DFT results

[DFT-PBEsol] RuCoPtSi6 (P3m1): density of states within about 0.4 eV of the Fermi level = 0.349 states/eV per atom
[DFT-PBE] ordered Ga0.25Al0.75N (P-43m): lowest optical phonon at the zone centre (negative if imaginary) = 241.0 cm⁻¹
[PET-OMat-S (machine-learned potential)] In5GaP6 (P3m1): shear modulus (Hill average) = 32.72 GPa, Young's modulus (Hill average) = 83.03 GPa, elastic constant C11 = 105.1 GPa, elastic constant C12 = 42.04 GPa, elastic constant C13 = 29.52 GPa, elastic constant C33 = 126.3 GPa
[AM05] Sr2H2ClBr (P4mm), strained +2.25% in shear between [110] and [001]: energy relative to the unstrained cell = 0.766 meV/atom, shear stress = 0.532 GPa